First-principles data

HfO2/SiO2/Si(110), O atom (bonded to 3 Hf at 2.06 to 2.12 Å; 2.8 Å from the defect's centre; 2.4 Å into the amorphous HfO2 from the SiO2/HfO2 interface nearest the channel's upper face) at an O vacancy (charge +2; 2.9 Å into the amorphous HfO2 from the SiO2/HfO2 interface nearest the channel's upper face) in a stack | HSE06 ΔSCF (remark: atoms' shifts narrowly missed their lab check; one small model of the interface; atoms move off their sites; the defect has rebonded away from its first site) | core-level O 1s binding-energy shift (relative to the same atom without the defect) 1.32 eV
N-incorporated SiO2 on Si(001), O atom (bonded to 2 Si at 1.62 to 1.64 Å with an angle of 129°; 2.8 Å from the defect's centre; 4.9 Å into the amorphous SiO2 from the interface) at a Si dangling bond (backed by three O) with added OH (charge 0; 5.4 Å into the amorphous SiO2 from the interface) in a stack | HSE06 ΔSCF (remark: atoms' shifts narrowly missed their lab check; one small model of the interface) | core-level O 1s binding-energy shift (relative to the mean line inside the amorphous SiO2 without the defect) 0.38 eV